Simulation summary

Calculations on NaMn4HTe4 in I-4 with r2SCAN meta-GGA yield a net moment of 0.00 μB/atom.
With r2SCAN+U, we obtain for Mo2O3 in Immm a net moment of 0.00 μB/atom.
With r2SCAN meta-GGA, we obtain for RaOs2O6 in P-1 a net moment of 0.00 μB/atom.
Calculations on HfTi2B6 in P6/mmm with r2SCAN meta-GGA yield a net moment of 0.00 μB/atom.
With r2SCAN+U, we obtain for Cs2FeF6 in I4/mmm (remark: the magnetic order is undecided) a net moment of 0.44 μB/atom.
With r2SCAN meta-GGA, we obtain for CrReB in Cmc21 a net moment of 0.10 μB/atom.
With r2SCAN meta-GGA, we obtain for KAuS2 in C2/m a net moment of 0.00 μB/atom.
Calculations on CaCdBi2 in I4/mmm with r2SCAN+rVV10 yield a net moment of 0.00 μB/atom.
With PBE+U, we obtain for BaLaMn2O6 in R-3 a net moment of 0.40 μB/atom. When BaLaMn2O6 (A-site ordered perovskite, tetragonal, P4/mmm) is measured, the saturation moment per atom is 0.6 μB (in 5 T field, magnetization).
With DFT (PBE), we obtain for Li3Bi in P63/mmc a net moment of 0.00 μB/atom.
With HSE06 hybrid DFT, we obtain for BaLu2ZnO5 in Immm a net moment of 0.00 μB/atom.
With DFT (PBE), we obtain for SmCu2Ge2 in I4/mmm (remark: 4f moments left out) a net moment of 0.00 μB/atom.
Calculations on CoO(OH) in Cmc21 with r2SCAN+U+rVV10 yield a net moment of 0.00 μB/atom.
Calculations on KFeAs2O7 in P21 with r2SCAN+U yield a net moment of 0.00 μB/atom.
Calculations on Zr2IBrCl2 in P-1 with r2SCAN+rVV10 yield a net moment of 0.00 μB/atom.
With r2SCAN meta-GGA, we obtain for Yb2ZrS4 in C2/m a net moment of 0.00 μB/atom.
With r2SCAN meta-GGA, we obtain for Zr2Pd3ZnIn2 in P-4m2 a net moment of 0.00 μB/atom.
Calculations on K4ScCr2F12 in Imma with r2SCAN+U yield a net moment of 0.00 μB/atom.
Calculations on SrPdZn in Pnma with DFT (PBE) yield a net moment of 0.00 μB/atom.
Calculations on Sc5Pt8Al3 in Pm-3m with DFT (PBE) yield a net moment of 0.00 μB/atom.
With DFT (PBE), we obtain for K6AsI3 in P21/c a net moment of 0.00 μB/atom.
With r2SCAN meta-GGA, we obtain for NiTeSe in C2/m a net moment of 0.00 μB/atom.
Calculations on PaPtSi in P3m1 with r2SCAN meta-GGA yield a net moment of 0.00 μB/atom.
With r2SCAN meta-GGA, we obtain for NbMnAs in Pnma a net moment of 0.00 μB/atom.